formula, symmetry, system, method, remark, result
Al2GaP2As, I4mm, "(110) biaxial strain, ε = +0.5%", HSE03, -, DOS near EF (about ±0.2 eV) 0.347 states/eV per atom
ErIrSi3, I4mm, -1.6% uniaxial strain along [001], PBEsol+SOC, -, DOS near EF (about ±0.2 eV) 1.343 states/eV per atom; highest spin moment of any atom 2.354 μB; maximum absolute m_orb over all atomic sites 3.589 μB
TiPdGe, P-62m, +2.4% axial strain along [0001] at fixed cross-section, AM05, -, DOS near EF (about ±0.2 eV) 0.594 states/eV per atom
Ti2GaN MAX phase, -, uniaxial strain ε = +2.25% along [0001], TASK, -, DOS near EF (about ±0.2 eV) 0.372 states/eV per atom
Rh4Ga3Ge, R3, -, HSE06, -, DOS near EF (about ±0.2 eV) 0.450 states/eV per atom
Ru2B3, P6_3/mmc, applied [11-20]–[0001] shear of +3.38%, OFR2, -, DOS near EF (about ±0.2 eV) 0.204 states/eV per atom
LiMgAl4, F-43m, -, HSE12s, doubtful, DOS near EF (about ±0.2 eV) 0.492 states/eV per atom
CaCrBr6, R-3, -, r2SCAN+rVV10, -, DOS near EF (about ±0.2 eV) 0.587 states/eV per atom; degree of spin polarisation around EF 83.09 %; highest spin moment of any atom 2.802 μB
Bi2Se2Te, I4/mmm, -, PBEsol, -, DOS near EF (about ±0.2 eV) 0.322 states/eV per atom
Mn2Se3, R-3, -, PBEsol, -, DOS near EF (about ±0.2 eV) 0.633 states/eV per atom; highest spin moment of any atom 2.648 μB
VMo2S4, C2/m, -, PBEsol+SOC, -, DOS near EF (about ±0.2 eV) 0.509 states/eV per atom; highest spin moment of any atom 1.817 μB; maximum absolute m_orb over all atomic sites 0.005 μB
Cs2NaZnF6, Fm-3m, "(111) biaxial strain, ε = -1%", r2SCAN+SOC, "doubtful: the average over energy may be far from the value at the Fermi level itself, and can even change the other way", DOS near EF (about ±0.2 eV) 0.917 states/eV per atom
ZrPt6Ag, P4/mmm, -2.4% biaxial strain in the (001) plane, WC, -, DOS near EF (about ±0.2 eV) 0.807 states/eV per atom
Ta2Nb2Ir5, Immm, -, HSE06, -, DOS near EF (about ±0.2 eV) 0.311 states/eV per atom
W2TaS4Te2, P3m1, -, rev-vdW-DF2, -, DOS near EF (about ±0.2 eV) 0.334 states/eV per atom
Ni3Ag, Pm-3m, -, OFR2, doubtful, DOS near EF (about ±0.2 eV) 1.147 states/eV per atom; ⟨vF⟩ 2.852 10⁵ m/s
SrCd2InGe, I4mm, -, PBEsol+D3(BJ), -, DOS near EF (about ±0.2 eV) 0.232 states/eV per atom
W2PtAl3, R-3m, cell parameters taken from Ta2PtAl3, WC, -, DOS near EF (about ±0.2 eV) 0.466 states/eV per atom
Ti4ZrFe5, P4/mmm, -, LDA, -, DOS near EF (about ±0.2 eV) 0.445 states/eV per atom
Ba2FeBiO6, Fm-3m, -, r2SCAN, not the ground state, DOS near EF (about ±0.2 eV) 0.131 states/eV per atom; degree of spin polarisation around EF 41.87 %; highest spin moment of any atom 2.991 μB
NbWCN, Pm, "(001) biaxial strain, ε = -1%", rev-vdW-DF2, -, DOS near EF (about ±0.2 eV) 0.298 states/eV per atom
UNiSn2, P4/nmm, -, PBEsol, not the ground state, DOS near EF (about ±0.2 eV) 1.781 states/eV per atom; degree of spin polarisation around EF 46.50 %; G_Hill 43.64 GPa; polycrystalline Young's modulus (Hill) 113.3 GPa; elastic constant C11 153.0 GPa; elastic constant C12 97.39 GPa
YZn2Ga2, P4/nmm, -, PBEsol, doubtful, DOS near EF (about ±0.2 eV) 0.228 states/eV per atom
Ca2Ag2AlSn3, Cm, at 0.5 GPa, r2SCAN+SOC, -, DOS near EF (about ±0.2 eV) 0.387 states/eV per atom